Computed values

| Formula | Symmetry | Case | Functional | Remark | N(E) within ~0.4 eV of EF [states/eV per atom] |
|---|---|---|---|---|---|
| monoclinic Mg3YLu3Co2 | Pm, No. 6 | - | AM05 | - | 0.881 |
| cubic Pd2AgSe4 | Fd-3m, No. 227 | neutral silver on the palladium site (Ag_Pd), 56 atoms per supercell | optB88-vdW | - | 0.497 |
| tetragonal Ca2Pt3ZnSi4 | P-4m2, No. 115 | neutral silicon interstitial (Si_i), 40 atoms per supercell | r²SCAN+SOC | - | 0.347 |
| orthorhombic ScIn2S4 | Imma, No. 74 | neutral interstitial copper (Cu_i), 28 atoms per supercell | OFR2 | - | 0.281 |
| trigonal InAuCuBi | P3m1, No. 156 | neutral copper-site vacancy (V_Cu), 36 atoms per supercell | r²SCAN | - | 0.371 |
| cubic Pd6Cu2B | Fm-3m, No. 225 | nickel-for-palladium substitution (Ni_Pd), substituted fraction x = 1/24 | HSE06 | doubtful | 0.312 |
| cubic ScZrRuIr | F-43m, No. 216 | tungsten-for-scandium substitution (W_Sc), substituted fraction x = 1/8 | BLYP | - | 0.642 |
| hexagonal Nb2V3Rh | P63/mmc, No. 194 | zirconium-for-niobium substitution (Zr_Nb), substituted fraction x = 1/12 | r²SCAN+SOC | - | 0.982 |